Calculated properties

harmonic transition-state theory on rev-vdW-DF2 run on the reaction AlH3(N(CH3)3)* → AlH2(N(CH3)3)* + H* on Al-terminated Al3Ta(110) precovered with 3.6 N(CH3)2 per nm², 1.4 nm² cell (remark: this method missed its lab check on clean surfaces' barriers; the layer rearranges into a higher form than its reference, and a lower one may exist; any barrier to entering the layer is left out; only an estimate, as no saddle converged; may be too fast, as any rise to the separated fragments isn't counted) finished: log10 of the reactive sticking coefficient at 300 °C, neglecting site blocking by the layer = -1.4